1. amorphous InGaZnO₄ surface with OH at an areal density of 6.9 nm⁻², surface O atom (bonded to H and In; accepting an H bond from O; 0.1 Å above the adsorbate-free surface's top heavy atom) beside intact adsorbed pyridine, θ = 0.86 nm⁻²: HSE06 ΔSCF on r2SCAN+rVV10 geometries (remark: its lab check passed, but had no case like this; one small patch, and a learned potential made the glass; the surface is metastable, as it has a lower form; a bond of the surface opens) O 1s core-level binding energy (CLBE, from the surface's pre-adsorption vacuum level, aligned to one measured peak) 535.91 eV, ΔBE(O 1s) vs. the substrate peak 1.38 eV
2. pristine Ir(111), O atom (in MoO2; bonded to Mo) of the adsorbed product of the step MoO2Cl* → MoO2* + Cl* (earlier: MoO2Cl2 dissociates at its bond to Cl), θ = 0.98 nm⁻²: r2SCAN ΔSCF on r2SCAN+rVV10 geometries (remark: its lab check passed, but had no case like this; the product may have lower forms) O 1s BE (vs. EF, one-point calibration to experiment) 529.02 eV
3. α-cristobalite SiO₂(101) surface with 4.9 single silanol groups per nm², surface O atom (bonded to Si, and to Hf of the adsorbate; 0.3 Å below the adsorbate-free surface's top heavy atom) beside the adsorbed product of the step O-H* + HfI4 → O-HfI3* + HI, θ = 0.61 nm⁻²: PBEsol ΔSCF on r2SCAN+rVV10 geometries (remark: its lab check passed, but had no case like this; the product may have lower forms) O 1s core-level binding energy (CLBE, from the surface's pre-adsorption vacuum level, aligned to one measured peak) 537.14 eV, ΔBE(O 1s) vs. the substrate peak -0.80 eV
4. amorphous Hf₀.₅Zr₀.₅O₂/amorphous SiO₂ heterostructure, mean line of the regular O atoms inside the amorphous Hf0.5Zr0.5O2 in a stack: HSE06 ΔSCF (remark: one small model of the interface) binding energy (BE) of oxygen 1s electrons referred to the top of the valence band of amorphous Hf₀.₅Zr₀.₅O₂, calibrated using one measured line 527.39 eV
5. (1̄11)-oriented monoclinic ZrO₂ after surface hydroxylation (4.5 × 10¹⁴ OH/cm² in bridging sites), O atom (bonded to C; one of 5 alike) of intact adsorbed Mo(CO)6, θ = 0.75 nm⁻²: HSE06 ΔSCF on r2SCAN+rVV10 geometries (remark: its lab check passed, but had no case like this) O 1s core-level binding energy (CLBE, from the surface's pre-adsorption vacuum level, aligned to one measured peak) 539.27 eV, ΔBE(O 1s) vs. the substrate peak 4.63 eV
6. am-Al₂O₃ with a surface F concentration of 7.2 at./nm², surface O atom (bonded to 3 Al; 2.3 Å below the surface's top heavy atom): r2SCAN ΔSCF on r2SCAN+rVV10 geometries (remark: its lab check passed, but had no case like this; one small patch, and a learned potential made the glass; the surface is metastable, as it has a lower form) O 1s binding energy (referenced to the vacuum level, calibrated to one measured line) 538.76 eV, ΔBE(O 1s) vs. the substrate peak 1.04 eV, O 1s BE shift from the substrate line (initial-state part only) 0.66 eV, screening component of the substrate-referenced oxygen 1s binding-energy shift 0.38 eV
7. amorphous ZrO2 between TiN(001) electrodes, O atom (bonded to 2 Zr at 1.99 to 2.16 Å and 1 Ti at 2.03 Å; 2.0 Å into the amorphous ZrO2 from the electrode's outer plane) in a stack: LAK ΔSCF on r2SCAN geometries (remark: atoms' shifts narrowly missed their lab check; one small model of the interface; the stack has a lower, rebuilt form; the oxide's binding energies are probably too high) O 1s BE (vs. EF, calibrated to one measured line) 530.47 eV
8. Ru(0001) with 1 ML of H in fcc sites, O atom (bonded to C) of intact adsorbed CO, θ = 0.99 nm⁻²: PBEsol ΔSCF on r2SCAN+rVV10 geometries O 1s BE (vs. EF, one-point calibration to experiment) 532.38 eV
9. pristine Rh(111), O atom (bonded to H and C, and to Rh of the surface; donating an H bond to O) of intact adsorbed hexafluoroacetylacetone (enol), θ = 1.01 nm⁻²: RPBE ΔSCF on r2SCAN+rVV10 geometries (remark: its lab check passed, but had no case like this) O 1s BE (vs. EF, one-point calibration to experiment) 532.29 eV
10. bare TiN(100) surface, O atom (bonded to C, and to Ti of the surface; O-C 1.24 Å, O-surface Ti 2.10 Å) of intact adsorbed W(CO)6, θ = 0.86 nm⁻²: r2SCAN ΔSCF on r2SCAN+rVV10 geometries (remark: its lab check passed, but had no case like this) O 1s BE (vs. EF, one-point calibration to experiment) 531.76 eV
11. (0001) face of wurtzite-structure ZnO after hydroxylation, carrying 5.6 OH bridges per nm², surface O atom (bonded to H and 2 Zn; accepting an H bond from O; 0.1 Å above the adsorbate-free surface's top heavy atom) beside reacted EtOH (split into C2H5O (on Zn) and H (on O)), θ = 0.92 nm⁻²: PBEsol ΔSCF on r2SCAN+rVV10 geometries (remark: the slab has an unscreened polarization field; the slab's own field lowers the top's lines by roughly 0.2 eV against the substrate's; other products may be lower) O 1s core-level binding energy (CLBE, from the surface's pre-adsorption vacuum level, aligned to one measured peak) 534.78 eV, ΔBE(O 1s) vs. the substrate peak 1.26 eV
12. hydroxylated anatase TiO₂(001) surface (4.7 terminal OH/nm²), O atom (in C6H15O3Ti; bonded to C and Ti) of the adsorbed product of the step O-Ti(OiPr)3* + H2O → O-Ti(OH)(OiPr)2* + iPrOH (earlier: Ti(OiPr)4 binds at O-H and loses OiPr as iPrOH), θ = 0.78 nm⁻²: r2SCAN ΔSCF on r2SCAN+rVV10 geometries (remark: its lab check passed, but had no case like this; the real surface's full reconstruction is left out; the product may have lower forms) O 1s core-level binding energy (CLBE, from the surface's pre-adsorption vacuum level, aligned to one measured peak) 536.61 eV, ΔBE(O 1s) vs. the substrate peak 0.96 eV, O 1s BE shift from the substrate line (initial-state part only) 0.04 eV, screening component of the substrate-referenced oxygen 1s binding-energy shift 0.92 eV
13. gaseous ozone (O3), O atom (bonded to O; one of 2 alike), isolated molecule: r2SCAN ΔSCF on r2SCAN+rVV10 geometries O 1s binding energy (referenced to the vacuum level, calibrated to one measured line) 541.75 eV, XPS chemical shift of O 1s vs. O bonded to 2 H in H₂O(g) 1.85 eV, initial-state component of the O 1s binding energy shift with respect to O coordinated by 2 H atoms in gaseous H₂O 3.17 eV, O 1s final-state shift (screening part only) vs. O bonded to 2 H in H₂O(g) -1.32 eV
14. bare C54-TiSi2(001), O atom (bonded to H, and to Ti of the surface) of intact adsorbed OH, coverage 0.64 per nm²: PBEsol ΔSCF on r2SCAN+rVV10 geometries (remark: its lab check passed, but had no case like this; the thin slab distorts; the surface is metastable, as it has a lower form) O 1s BE (vs. EF, one-point calibration to experiment) 531.03 eV
15. amorphous HfO2 with 6.7 OH per nm², surface O atom (bonded to H and 2 Hf, and to Si of the adsorbate; 1.8 Å below the adsorbate-free surface's top heavy atom) beside intact adsorbed Si(OEt)4, coverage 0.84 per nm²: HSE06 ΔSCF on r2SCAN+rVV10 geometries (remark: its lab check passed, but had no case like this; one small patch, and a learned potential made the glass; a bond of the surface opens) O 1s core-level binding energy (CLBE, from the surface's pre-adsorption vacuum level, aligned to one measured peak) 537.28 eV, ΔBE(O 1s) vs. the substrate peak 2.93 eV
16. MIM structure with a monoclinic HfO₂(010) dielectric, TiN(001) electrodes and 7.5 × 10¹⁴ cm⁻² of excess O, O atom (bonded to 1 Ti at 1.95 Å and 2 Hf at 2.13 to 2.17 Å; 1.6 Å from the defect's centre; 1.9 Å into the monoclinic HfO2(010) from the electrode's outer plane) at an O vacancy (2.1 Å into the monoclinic HfO2(010) from the electrode's outer plane) in a stack: r2SCAN ΔSCF (remark: atoms' shifts narrowly missed their lab check; one small model of the interface; includes a wider rearrangement of the stack; the oxide's binding energies are probably too high) O 1s BE (vs. EF, calibrated to one measured line) 530.54 eV